DFT results

Cu1 F6 Sc1 Sr1 in C2/m by r2SCAN → ρ 3.39 g cm⁻³, ΔE vs. competing phases 142 meV per atom, atomization energy per atom 5.15 eV atom⁻¹